Crystal; Space group; experimental value; Theory; Result
MnCr2O6; P42/mnm; -; r²SCAN; computed E_g 0.00 eV
Ba(OH)₂·H₂O; Cm; Ba(OH)2(H2O) (phase not stated): formation enthalpy = -298.4 kcal/mol (298 K); r²SCAN+rVV10; ΔH_f -1.61 eV per atom
TlHgCl₃; Pnma; -; r²SCAN+rVV10; "theoretical density 6.34 g/cm3; signed distance to the hull of all other phases (positive above) -15 meV per atom; cohesive energy E_c 2.43 eV per atom"
CuI; P4/nmm; -; vdW-DF-cx; magnetic moment per atom 0.00 μB/atom
LaO₂; Pa3̄; -; GGA-PBE; mean atomic volume 16.8 Å³/atom
ZnBe₄O₅; Cmc2₁; -; r²SCAN; bulk modulus B 206 GPa
FeO₂ (iron dioxide); P1̄; -; r²SCAN; "maximum local magnetic moment 3.84 μ_B; magnetization 0.00 T; spin polarization ratio at the Fermi energy (absolute value) 0.0 %; energetic preference for ferromagnetism over the lowest-lying alternative ordering -183 meV per magnetic atom"
Li₈SnO₆ (octalithium stannate); R3̄; -; GGA-PBE; computed minimum direct band gap 3.92 eV